At the PBEsol+D3 level, Zn4Se3Te in Cm shows a volume of 24 Å³/atom.